DFT results

compound	symmetry	system	method	result
AuSn4	I4_1/a, No. 88	-	SCAN	average DOS within approximately ±0.2 eV of the Fermi level 0.477 states/eV per atom
Sn2S3Te	P3m1	-	DFT-LDA	average DOS within approximately ±0.2 eV of the Fermi level 0.296 states/eV per atom
YZnSn2	P4/nmm, No. 129	uniaxial [100] strain of +3.6%, laterally clamped	DFT (PBEsol)	average DOS within approximately ±0.2 eV of the Fermi level 0.421 states/eV per atom; ΔE vs. the undeformed cell 10.15 meV atom⁻¹; uniaxial stress (+ tensile, − compressive) 3.954 GPa
HfZrCuAgSn4	Pmm2	-	DFT (PBEsol)	average DOS within approximately ±0.2 eV of the Fermi level 0.476 states/eV per atom